Crystal; Symmetry; Theory; Mean separation ⟨d⟩ between phosphorus and its 6 closest neighbors [Å]
TaP2; C2/m; DFT (PBE); 2.625